First-principles data

At the LC-ωPBE-D3(BJ)/SMD//B3LYP-D4 level, the aqueous cleavage of the Si-O bond of Si(OSiH3)2F-OSiH3 (a cluster model of SiO2) by water (helped by NH4⁺) (3 further explicit waters, etchant at 1 mol/L, associative path) (remark: this method missed its lab check) shows a Gibbs energy barrier at 25 °C (largest rise from the reactants or any minimum reached first) of 63.6 kJ/mol and a log10 of the Eyring rate per bond in s⁻¹ (25 °C, 1 mol/L of etchant) of 1.7.

At the PBE0-D3(BJ)/SMD//B3LYP-D4 level, the breaking of the Si–O bond by an aqueous F⁻ ion in a Si(OSiH$_3$)$_2$(NH$_2$)-OSiH$_3$ cluster representing silicon oxynitride (3 extra explicit H2O, [etchant] = 1 M, associative pathway) (remark: this method missed its lab check) shows a Gibbs energy barrier at 25 °C (largest rise from the reactants or any minimum reached first) of 75.9 kJ/mol and a log10 of the Eyring rate per bond in s⁻¹ (25 °C, 1 mol/L of etchant) of -0.5.